First-principles data

With transition-state theory on HSE06-D3(BJ)//r2SCAN+rVV10, we obtain for the reaction MeSH → SMe* + H* (by S-H scission, opening one of the surface's Si-O bonds; MeSH = methanethiol) on amorphous SiO₂ with a methylated surface, used as a model of SiOCH, having 2.8 Si-CH₃ and 1.4 OH per square nanometer (supercell area 1.45 nm², p_gas = 10 Pa) (remark: r2SCAN+rVV10 missed its lab check on sticking probabilities; one patch of a glass that a learned potential made; the slab may have a lower form) an Arrhenius activation energy E_a with the adsorbed state as initial state, T = 250 °C of 1.38 eV, a log10[k(250 °C)/s⁻¹] for the adsorbed precursor state reacting of -1.9, a decadic logarithm of the reverse reaction rate constant, k in s⁻¹, at 250 °C of 2.8 and a log10(forward TOF / s⁻¹) at 250 °C, without the back reaction of -7.9. Calculations on the reaction Ru(EtCp)2 → C14H17Ru* + H* (by C-H scission; Ru(EtCp)2 = bis(ethylcyclopentadienyl)ruthenium) at a full inhibitor layer of ethanol (bound by EtOH → C2H5O* + ½ H2; 4.7 per nm²), less one molecule per cell, on clean (111) surface of copper (supercell area 1.48 nm², p_gas = 10 Pa) with transition-state theory on rev-vdW-DF2//r2SCAN+rVV10 (remark: not checked against measurements; an unconfirmed saddle; the inhibitors move aside, over an unknown barrier; with estimated vibrations) yield an Arrhenius activation energy E_a with the adsorbed state as initial state, T = 250 °C of 1.38 eV, a log10[k(250 °C)/s⁻¹] for the adsorbed precursor state reacting of 0.6, a decadic logarithm of the reverse reaction rate constant, k in s⁻¹, at 250 °C of 4.3 and a log10 of the probability of reaction per gas-surface collision at 250 °C of -12.6. With transition-state theory on rev-vdW-DF2//r2SCAN+rVV10, we obtain for the reaction OH* + BuSH → SBu* + H2O (BuSH = butanethiol) on O-covered TiN(111) (1 ML O in the sites the next N layer would occupy), 1/3 of the O carrying H (supercell area 0.93 nm², p_gas = 10 Pa) (remark: this method missed its lab check on sticking probabilities) an Arrhenius activation energy E_a with the adsorbed state as initial state, T = 250 °C of 2.95 eV, a log10[k(250 °C)/s⁻¹] for the adsorbed precursor state reacting of -16.3, a decadic logarithm of the reverse reaction rate constant, k in s⁻¹, at 250 °C of -9.2 and a log10 of the probability of reaction per gas-surface collision at 250 °C of -27.3. With transition-state theory on rev-vdW-DF2//r2SCAN+rVV10, we obtain for the reaction O-[C4H12NSi]* + WCl5 → O-WCl4* + [C4H12NSi]Cl at a full inhibitor layer of bis(dimethylamino)dimethylsilane (bound by SiMe2(NMe2)2 + H* → SiC4H12N* + C2H7N; 1.8 per nm²) on OH-terminated amorphous Al₂O₃ (7.2 OH nm⁻²) (supercell area 1.11 nm², p_gas = 10 Pa) (remark: not checked against measurements; from a constrained structure, not a true saddle; one patch of a glass that a learned potential made; the slab has a lower form; the true top may be higher; with estimated vibrations) an Arrhenius activation energy E_a with the adsorbed state as initial state, T = 400 °C of 0.48 eV, a log10[k(400 °C)/s⁻¹] for the adsorbed precursor state reacting of 9.6, a decadic logarithm of the reverse reaction rate constant, k in s⁻¹, at 400 °C of 7.8 and a log10 of the probability of reaction per gas-surface collision at 400 °C of -3.8.